{"compound": "pristine m-ZrO2(-111) after substitution of S for 0.8 O/nm²", "system": "1.33 nm² cell", "method": "r²SCAN+rVV10", "ΔV_vac relative to the unmodified surface, referenced to the bulk-like potential in the slab interior [eV]": 0.27}
{"compound": "CH3C(CH)CH2 adsorbed on Al/Rh-terminated RhAl(110)", "method": "rev-vdW-DF2", "net Bader charge of the adsorbate [e]": -0.88, "adsorbate-induced work function change, one adsorbate per 1.01 nm² [eV]": -0.66, "highest harmonic vibrational frequency of the adsorbate [1/cm]": 3022}
{"compound": "a-InGaZnO4 (cooling rate 270 K/ps)", "system": "O atom (bonded to 1 In, 1 Ga and 2 Zn at 1.89 to 2.37 Å), defect-free, quenched sample 5", "method": "r²SCAN", "remark": "such values missed their lab check; a learned potential made the glass; the sign means little, as η is near 1", "¹⁷O QCC (C_Q) [MHz]": -1.60, "quadrupole asymmetry parameter η": 0.95}
{"compound": "amorphous 2:1:1 indium-gallium-zinc oxide", "system": "O atom (bonded to 4 In at 2.10 to 2.38 Å), defect-free, quenched sample 1", "method": "r²SCAN with semicore states", "remark": "such values missed their lab check; a learned potential made the glass; the sign means little, as η is near 1", "¹⁷O QCC (C_Q) [MHz]": -1.44}
{"compound": "adsorbed Rh(CH2CHCCH2) on Rh(211)", "method": "optB88-vdW//rev-vdW-DF2", "remark": "the same calculation in rev-vdW-DF2 missed its lab check", "formation energy E_f with respect to solid rhodium and gaseous CH4 and H2 [eV]": 3.09}
{"compound": "α-quartz SiO2(0001) surface with 9.7 F atoms/nm²", "system": "etch step (*O)SiF3 + CF2(g) → SiF3-CF2-*O (CF2 inserting into the Si-O back bond; once the site has reacted with 1 HF), 1.44 nm² cell", "method": "r²SCAN+rVV10", "Si-C distance at the transition state (a bond that the reaction forms) [Å]": 1.86, "O-C distance at the transition state (a bond that the reaction forms) [Å]": 1.85, "scissile Si–O bond length in the transition structure [Å]": 1.94, "TS imag. freq. (lower limit) [1/cm]": 218}
{"compound": "isolated neutral Mn–Xe diatomic system", "system": "lowest electronic state found", "method": "scalar-relativistic r²SCAN", "energy of the next electron configuration found above the lowest at 0.5 Å separation [eV]": 0.49, "energy of the next electron configuration found above the lowest at 0.6 Å separation [eV]": 0.64, "energy of the next electron configuration found above the lowest at 1 Å separation [eV]": 0.07, "energy of the next electron configuration found above the lowest at 1.1 Å separation [eV]": 0.32, "energy of the next electron configuration found above the lowest at 1.2 Å separation [eV]": 0.23, "energy of the next electron configuration found above the lowest at 1.3 Å separation [eV]": 0.49}
{"compound": "isolated Ca atom dissolved interstitially in a-C:H (H atomic fraction 36%)", "system": "charge +2, Fermi level at mid-gap, mean over cells' lowest sites", "method": "HSE06 on r²SCAN geometries", "remark": "not checked against measurements; the glass is a bond-switching model; the glass settled further in some cells", "solution energy relative to an isolated Ca atom [eV]": 0.02}
{"compound": "gas-phase dissociation OMCTS⁺ → C7H21O4Si4 (SMILES C[Si]1O[Si](C)(C)O[Si](C)(C)O[Si](C)(C)O1) + CH3⁺", "system": "parent molecule: octamethylcyclotetrasiloxane", "method": "ωB97M-V//ωB97X-D3(BJ)", "remark": "not checked against measurements", "0 K dissociation energy [eV]": 4.96}
{"compound": "clean Cu(100)", "system": "MoOCl4 adsorbed, 1.01 nm² cell", "method": "transition-state theory on rev-vdW-DF2//r²SCAN+rVV10", "remark": "this method missed its lab check on desorption; a structure isn't fully relaxed", "Arrhenius activation energy Ea,des for desorption of the intact molecule, T = 250 °C [eV]": 2.70, "lg(k_des/s⁻¹), molecular desorption, T = 150 °C": -14.7, "lg(k_des/s⁻¹), molecular desorption, T = 250 °C": -8.6, "lg(k_des/s⁻¹), molecular desorption, T = 350 °C": -4.4, "lg(k_des/s⁻¹), molecular desorption, T = 450 °C": -1.4}
{"compound": "the gas-phase dissociation WO2S → WOS + O", "method": "r²SCAN-D4//ωB97X-D3(BJ)", "remark": "not checked against measurements; a ground state's spin is unsure", "energy required to break the bond at T = 0 K [eV]": 6.56}
{"compound": "Si(100)-(2×1), with one OH and one H on each dimer, and every OH on the same side of the row", "system": "reaction O-H* + O-AlCl2* → (O)2AlCl* + HCl (later ligand exchange; following O-H* + AlCl3 → O-AlCl2* + HCl; the grafted Al is bonded to one O and one OH of the surface), 1.18 nm² cell", "method": "transition-state theory on RPBE//r²SCAN+rVV10", "remark": "r2SCAN+rVV10 missed its lab check on barriers; the products lie above the transition state", "base-10 logarithm of the barrier-crossing rate constant in s⁻¹ at 100 °C": 0.8, "base-10 logarithm of the barrier-crossing rate constant in s⁻¹ at 200 °C": 3.3, "base-10 logarithm of the barrier-crossing rate constant in s⁻¹ at 300 °C": 5.0, "base-10 logarithm of the barrier-crossing rate constant in s⁻¹ at 400 °C": 6.2}
{"compound": "reaction of H2O2 with Si(OH)(GeH3)2(SiH3) in water to give H2O and Si(OH)(GeH3)2(OSiH3)", "system": "undissociated molecules at 1 mol/L in pure water, no explicit solvent", "method": "ωB97M-V/SMD//B3LYP-D4", "remark": "checked against only a few measurements", "ΔG_rxn at 25 °C [kJ mol⁻¹]": -519.1, "electronic energy difference ΔEel (products minus reactants) [kJ mol⁻¹]": -535.0}
{"compound": "B-substituted AlN in the layered hexagonal phase, kept flat, with B at 8.33% cation-site occupancy", "system": "clamped to the wurtzite phase's (0001) plane at +2% biaxial strain, one quasi-random Al44B4N48 cell", "method": "HSE06 on r²SCAN+rVV10 geometries", "remark": "this method missed its lab check", "computed electronic band gap (counting any defect levels) [eV]": 4.66}
{"compound": "cobalt disilicide", "space_group": "No. 225", "system": "hydrogen displaced off-center from the silicon lattice site", "method": "r²SCAN", "relaxation volume in a 192-site supercell [Å³]": -4.2, "nearest defect atom–Si distance [Å]": 1.70, "displacement of the H defect atom from its site center [Å]": 1.07, "Bader charge on the H point-defect atom [e]": -0.45}
{"compound": "F-43m GaAs host with silicon incorporated at 3.12% of the gallium lattice positions (6.9×10²⁰ cm⁻³)", "system": "periodic array of neutral dopants, at the undoped r2SCAN lattice, no spin-orbit coupling", "method": "r²SCAN", "remark": "not checked against measurements", "Fermi energy measured from the bottom of the conduction band for rigid filling of the undoped host bands with as many electrons [eV]": 0.747, "DOS at the Fermi level in the rigid-band approximation (undoped host, same electron density) [per eV per cm³]": 3.3e+21}
{"compound": "atomic N on the Al-terminated θ-CuAl2(001) surface", "system": "the most weakly bound atom of an adsorbed layer of 9.6 N atoms/nm² (7 per cell), with the others left on the surface, most stable site", "method": "rev-vdW-DF2", "remark": "the layer reconstructs the surface, and other reconstructions may be lower; metastable, as a structure with another adatom moved lies lower", "maximum host-atom displacement induced by all N atoms in the cell [Å]": 1.20, "energy cost of the host-lattice distortion caused by all N atoms in the cell together [eV]": 3.83}
{"compound": "bare RuAl(110)", "system": "F atom (bonded to C; one of 2 alike) of intact adsorbed CF2, coverage 1.00 per nm²", "method": "RPBE ΔSCF on r²SCAN+rVV10 geometries", "remark": "not checked against measurements; at best metastable, as a reacted form is lower", "F 1s CLS vs. C-bonded F in gas-phase CF2 (WF of the adsorbate-free surface added) [eV]": -5.50}
{"compound": "gaseous CH2CO", "system": "10 Pa in 100 Pa of N2", "method": "unimolecular rate theory on PBE0-D3(BJ)", "remark": "the same calculation in ωB97M-V missed its lab check on main-group rates; faster routes may be missing; the fastest channel needs a change of spin, so may be far slower", "log10 of an upper bound on the total one-step unimolecular decomposition rate in s⁻¹ at 100 °C": -35.8, "log10 of an upper bound on the total one-step unimolecular decomposition rate in s⁻¹ at 200 °C": -25.5, "log10 of an upper bound on the total one-step unimolecular decomposition rate in s⁻¹ at 300 °C": -18.8, "log10 of an upper bound on the total one-step unimolecular decomposition rate in s⁻¹ at 400 °C": -14.2}
{"compound": "one Au atom on free-standing monolayer h-BN with a single B vacancy, at 2% biaxial tension", "method": "rev-vdW-DF2 on r²SCAN+rVV10 geometries", "remark": "the same calculation in r2SCAN+rVV10 missed its lab check", "binding energy at the global-minimum site with respect to the free atom, positive if bound [eV]": 3.93, "penetration transition-state energy vs. free atom [eV]": -3.28, "ΔE_min (ref. adatom on pristine sheet) [eV]": -3.53, "ETS for penetration vs. adatom on the pristine sheet [eV]": -2.88}
{"compound": "HCl adsorbed on Si-terminated ZrSi2(021) (axes c < a < b)", "method": "r²SCAN+rVV10//rev-vdW-DF2", "remark": "the same calculation in rev-vdW-DF2 missed its lab check; some starts fell apart, so it may be short-lived", "adsorption energy E_ads (negative = bound) [eV]": -0.24}
{"compound": "bare C54-phase TiSi2(001)", "system": "full inhibitor layer of ethanol (bound by EtOH → C2H5O* + H*), 1.57 nm² cell, 5.1 molecules per nm²", "method": "RPBE//r²SCAN+rVV10", "remark": "r2SCAN+rVV10 missed its lab check on layers' densities and losses; the slab has a lower form", "mean ΔE_rxn per molecule [eV]": -0.81, "ΔE for re-adding the most weakly bound molecule to the layer [eV]": 0.19}
{"compound": "gas-phase dissociative ionization e⁻ + GaMe2Et → GaMeEt⁺ + CH3 + 2 e⁻", "method": "ωB97M-V//ωB97X-D3(BJ)", "remark": "not checked against measurements", "thermochemical reaction threshold ΔE(0 K) [eV]": 9.04}
{"compound": "Be-doped rock-salt MgO (1 Be replacing Mg in 16 formula units)", "system": "(111) film at +2% biaxial strain, space group Cm, pseudocubic axes a ≤ b ≤ c", "method": "GGA-PBEsol", "remark": "not checked against measurements; includes local shifts around the defects", "average polar displacement of Mg along a [Å]": 0.019, "mean Mg polar displacement along the b axis [Å]": 0.021, "mean Mg polar displacement along the c axis [Å]": 0.021, "polarization estimated from nominal ionic charges [μC/cm²]": 12.5}